Calculated properties

r2SCAN+rVV10 predicts that H2O adsorbed on a full inhibitor layer of bis(dimethylamino)dimethylsilane (bound by SiMe2(NMe2)2 + H* → SiC4H12N* + C2H7N; 2.0 per nm²) on amorphous MoO3 with 4.1 OH per nm² (a model of molybdenum's native oxide) (1.46 nm² cell) (remark: one patch of a glass that a learned potential made) has a minimum O(molecule)–Mo(surface) distance of 2.36 Å, a minimum H(molecule)–O(surface) distance of 1.86 Å and a net QTAIM (Bader) charge of the adsorbed species of 0.04 e.
r2SCAN+rVV10 gives Mo(CO)6 adsorbed on a full inhibitor layer of iodoethane (bound by EtI → C2H5* + I*; 2.6 per nm²), less one molecule per cell, on clean Mo(110) surface (lateral cell area: 1.54 nm²) (remark: it binds more strongly between the inhibitors) a minimum O(molecule)–Mo(surface) distance of 2.22 Å and a net QTAIM (Bader) charge of the adsorbed species of -0.22 e.